Calculated properties

Sc4ZnGaAl2 (space group R-3m) was studied in r2SCAN, where its resistivity times mean free path along worst axis equals 22.2 ×10⁻¹⁶ Ω m².

V2RhPt5 (space group Amm2) was studied in r2SCAN, where its mean Bader basin volume (V) equals 9.0 Å³, its mean Bader basin volume (Rh) equals 14.7 Å³ and its mean Bader basin volume (Pt) equals 16.7 Å³.

Ba3Pt3Sn (space group Cmcm) was studied in r2SCAN, where its states at Fermi level with spin-orbit coupling equals 0.69 per eV per atom.

BaCo(SO4)2 (space group P-1) was studied in r2SCAN+U, where its bulk over shear modulus equals 1.92, its longitudinal sound speed equals 4.85 km/s, its transverse sound speed equals 2.69 km/s, its mean sound speed equals 3.00 km/s, its Debye temperature equals 371 K and its minimum lattice thermal conductivity equals 0.98 W/(m K).

gallium tantalate (GaTaO4) (space group Pna21) was studied in r2SCAN, where its energy above hull equals 32 meV/atom, its cohesive energy equals 6.35 eV/atom, its density equals 8.18 g/cm³ and its formation energy with spin-orbit coupling equals -2.653 eV/atom.

Within r2SCAN, MgAgAl4 (space group C2/m) is found to have a colour CIELAB (L*) of 91, a colour CIELAB (a*) of 0.00, a colour CIELAB (b*) of -4 and a colour CIELAB (C*) of 4.

Within r2SCAN, Fe5Ni3 (space group Cmmm) is found to have an elastic constant (C11) of 196 GPa, an elastic constant (C12) of 177 GPa, an elastic constant (C13) of 145 GPa, an elastic constant (C22) of 316 GPa, an elastic constant (C23) of 88.3 GPa and an elastic constant (C33) of 305 GPa.

LiMnO(PO4) (space group P-1) was studied in r2SCAN+U, where its elastic constant (C11) equals 226 GPa, its elastic constant (C12) equals 60.8 GPa, its elastic constant (C13) equals 60.8 GPa, its elastic constant (C22) equals 230 GPa, its elastic constant (C23) equals 77.7 GPa and its elastic constant (C33) equals 251 GPa.

Within r2SCAN, FeZn2 (space group I41/amd) is found to have a nearest neighbours (Fe–Fe) of 2.58 Å, a nearest neighbours (Fe–Zn) of 2.59 Å and a nearest neighbours (Zn–Zn) of 2.60 Å.

Within r2SCAN+rVV10, C6H6O6U (space group Pnnm) is found to have a distance to the next valence band of 0.00 eV.

trithallium lead pentabromide (Tl3PbBr5) (space group P41) was studied in r2SCAN+rVV10 shifted to the HSE06 gap, where its onset of direct absorption at 1 per μm equals 3.63 eV, its calculated onset above band gap equals 0.13 eV, its onset of direct absorption at 10 per μm equals 3.84 eV, its direct absorption at 589 nm equals 0.00 per μm and its efficiency of an ideal solar cell 0.5 μm thick by direct absorption equals 0.9 %.

Within r2SCAN+U, MgV4O8 (space group C2) is found to have a shear modulus of 59.9 GPa, a Young's modulus of 156 GPa, a Poisson ratio of 0.30, a density of 4.06 g/cm³, a hydrostatic bulk modulus of 131 GPa and a universal anisotropy index of 0.49.

Within r2SCAN, plutonium oxybromide (PuOBr) (space group P4/nmm) is found to have an electron density of states mass of 7.4 m_e, an effective density of conduction states at 300 K of 5.1e+20 per cm³, a distance to the next conduction band of its spin of 0.08 eV, a hole mass of 27 m_e, a hole density of states mass of 33 m_e and an effective density of valence states at 300 K of 4.8e+21 per cm³.

Pd4Te (space group P-421c) was studied in r2SCAN, where its field gradient Vzz (Pd) equals 5.31 ×10²¹ V/m², its field gradient's asymmetry (Pd) equals 0.40, its quadrupole coupling size (Pd) equals 84.8 MHz, its highest NQR line (Pd) equals 24.7 MHz, its field gradient Vzz (Te) equals 1.16 ×10²¹ V/m² and its field gradient's asymmetry (Te) equals 0.00.

Within r2SCAN, Co5RhIr4 (space group P-1) is found to have an elastic constant (C45) of 2.6 GPa, an elastic constant (C46) of 32.5 GPa and an elastic constant (C56) of 21.9 GPa.

Gd2B5 (space group P21/c) was studied in r2SCAN, where its absorption of a small sphere in water (400 to 700 nm) equals 17 μm²/μm³ and its absorption of a small sphere in water (700 to 1350 nm) equals 6.6 μm²/μm³.

Within r2SCAN, Fe2Rh3Pd2 (space group Cmmm) is found to have a states at the Fermi level of 0.93 per eV per atom.

Sn-119 Moessbauer spectrometry of YAg2Sn2 (space group P4/nmm) was studied in r2SCAN, where its mean isomer shift against CaSnO3 or SnO2 equals 1.90 mm/s.

KV4O8 (space group C2/m) was studied in r2SCAN+U, where its bulk over shear modulus equals 2.59, its longitudinal sound speed equals 7.23 km/s, its transverse sound speed equals 3.65 km/s, its mean sound speed equals 4.09 km/s, its Debye temperature equals 544 K and its minimum lattice thermal conductivity equals 1.6 W/(m K).

Cu2Ta3S6 (space group Cmc21) was studied in r2SCAN, where its bulk modulus equals 106 GPa.

KBa3RuO6 (space group R-3c) was studied in r2SCAN, where its hole mass (in the ab plane) equals 8.9 m_e and its hole mass (along c) equals 16 m_e.

Within r2SCAN, NbPt6Ag (space group P4/mmm) is found to have a shear modulus of 81.7 GPa, a Young's modulus of 220 GPa, a Poisson ratio of 0.35, a density of 18.2 g/cm³, a hydrostatic bulk modulus of 240 GPa and a universal anisotropy index of 0.30.

Within HSE06, BaSr4Fe5O15 (space group Cmmm) is found to have a calculated band gap of 0.00 eV.

Na2Cu2F5 (space group C2/m) was studied in r2SCAN, where its volume equals 12.7 Å³/atom.

Ca2Ni2Si (space group C2/c) was studied in r2SCAN, where its field gradient Vzz (Ca) equals 3.62 ×10²¹ V/m², its field gradient's asymmetry (Ca) equals 0.79, its quadrupole coupling size (Ca) equals 3.57 MHz, its highest NQR line (Ca) equals 0.715 MHz, its field gradient Vzz (Ni) equals 3.45 ×10²¹ V/m² and its field gradient's asymmetry (Ni) equals 0.97.

Within r2SCAN, Hf2In3 (space group P4/m) is found to have an interband ε2 (0.5 eV) of 56, an interband ε2 (0.75 eV) of 38, an interband ε2 (1 eV) of 29, an interband ε2 (1.25 eV) of 26, an interband ε2 (1.5 eV) of 23 and an interband ε2 (2 eV) of 23.

Within r2SCAN, LaAu2InAl (space group P4/nmm) is found to have a formation energy of -0.79 eV/atom.

K2AgYbCl6 (space group R-3m) was studied in r2SCAN+rVV10, where its field gradient Vzz (K) equals -0.057 ×10²¹ V/m², its field gradient's asymmetry (K) equals 0.00, its quadrupole coupling size (K) equals 0.084 MHz, its highest NQR line (K) equals 0.042 MHz, its field gradient Vzz (Ag) equals -0.56 ×10²¹ V/m² and its field gradient's asymmetry (Ag) equals 0.00.

Within HSE06, C3H8S2 (space group P21/c) is found to have a calculated band gap of 5.19 eV.

Within r2SCAN, Ca3Ni8Zn (space group R3m) is found to have a states at the Fermi level of 0.69 per eV per atom.

Within r2SCAN, La2YRhO6 (space group P21/c) is found to have an electrons per atom (filled shells, Rh 4d) of 7.3, a band centre from the valence band top (filled shells, Rh 4d) of -2.17 eV, an electrons per atom (filled shells, O 2p) of 4.8 and a band centre from the valence band top (filled shells, O 2p) of -3.36 eV.

Within r2SCAN, BaCo2In9 (space group P6/mmm) is found to have an elastic constant (C11) of 115 GPa, an elastic constant (C12) of 48.6 GPa, an elastic constant (C13) of 36.2 GPa, an elastic constant (C33) of 104 GPa and an elastic constant (C44) of 40.1 GPa.